Calculated properties

## Sb₃AsS₆ [#11], freestanding sheet, thickness 1 layer
r2SCAN+D3(BJ) results
ionization energy: 5.61 eV